DFT results

Within DFT (PBEsol), LiAuHg4In2S8 [Pm] is found to have a me* of 0.20 m_0. Within BEEF-vdW, orthorhombic Al4In2PSb5 [Aem2] is found to have a me* of 0.08 m_0. Within HISS, a two-dimensional structure of monoclinic In3Ga3STe5 [Cm] (1 monolayer) is found to have a me* of 0.30 m_0. tetragonal Cs2NbSeCl5 [I4mm] was studied in HSE12, where its me* equals 2.38 m_0. Within r2SCAN+D4, a two-dimensional structure of rhombohedral LuOBr [R-3m] (1 monolayer) is found to have a me* of 0.90 m_0. rhombohedral Sr2YSbO6 [R-3] was studied in DFT (PBEsol), where its me* equals 0.42 m_0. Within DFT (PBEsol), monoclinic Zn2WO4 (zinc tungsten oxide) [C2/c] is found to have a me* of 0.68 m_0. Sr2SiO4 [Fddd] was studied in r2SCAN+D3(BJ)-ATM, where its me* equals 0.43 m_0. monoclinic Na2H2Cl3F [Pm] was studied in DFT-LDA, where its me* equals 0.45 m_0. monoclinic MgZn3SeTe3 [Cm] was studied in HISS, where its me* equals 0.19 m_0. A sheet of Sn3ZnO4 [Amm2] (3 layers) was studied in r2SCAN meta-GGA, where its me* equals 0.50 m_0. Within DFT (PBEsol), monoclinic Cu4Mg2SiGeSe3S5 [Cm] is found to have a me* of 0.17 m_0. rhombohedral K2Rb2CdP2 (potassium rubidium cadmium phosphide) [R3m] was studied in r2SCAN+D3(BJ), where its me* equals 0.29 m_0. Within r2SCAN+D3(BJ)-ATM, rhombohedral Mg2CdZn2Se5 (magnesium cadmium zinc selenide) [R3m] is found to have a me* of 0.15 m_0. Sr6Te4SSe [C2/m] was studied in r2SCAN meta-GGA (remark: doubtful), where its me* equals 0.39 m_0. A two-dimensional structure of monoclinic InSb5Se4Te5 [Cm] (1 monolayer) was studied in DFT-LDA (remark: doubtful), where its me* equals 0.14 m_0. Li2H6SO3 [Amm2] was studied in PBEsol+D3, where its me* equals 0.43 m_0. Within vdW-DF3-opt2, Mg2CdHgSeTe3 [Pm] is found to have a me* of 0.10 m_0. monoclinic SnGeZrF8 [Cm] was studied in HSE06 hybrid DFT (remark: doubtful), where its me* equals 1.14 m_0. C3NH5Br [P-1] was studied in DFT-LDA (remark: doubtful: it relaxed to a cell whose proportions differ from the given one's by over 8%), where its me* equals 2.24 m_0. orthorhombic GeTiO4 [Pmmm] was studied in DFT (PBEsol), where its me* equals 0.53 m_0. tetragonal Ca8SnPbO10 (calcium tin lead oxide) [P4] was studied in DFT (PBEsol), where its me* equals 0.75 m_0. monoclinic MgCu2In2S5 (magnesium copper indium sulfide) [Cm] was studied in r2SCAN meta-GGA, where its me* equals 0.14 m_0. monoclinic Sn2PtS2Se4 [Cm] was studied in r2SCAN+D3(BJ), where its me* equals 0.38 m_0. Within TASK, orthorhombic SrCaY4O8 (strontium calcium yttrium oxide) [Amm2] is found to have a me* of 0.76 m_0. tetragonal B4P3As [I-42m] was studied in GLLB-SC (remark: doubtful), where its me* equals 0.30 m_0. InAl2As3 [Cc] was studied in DFT-LDA, where its me* equals 0.06 m_0. monoclinic Cs2SrPb2Se4 (cesium strontium lead selenide) [C2/m] was studied in BEEF-vdW, where its me* equals 0.39 m_0. Within TASK, a sheet of PbAt2 [R-3m] (1 layer) is found to have a me* of 0.26 m_0. monoclinic Hg4SeS3 [Pm] was studied in rev-vdW-DF2, where its me* equals 0.40 m_0. RbPt2S3 [R-3m] was studied in r2SCAN meta-GGA, where its me* equals 0.50 m_0. Within rev-vdW-DF2, triclinic Ge4Zn2O4Br3Cl [P1] is found to have a me* of 0.46 m_0.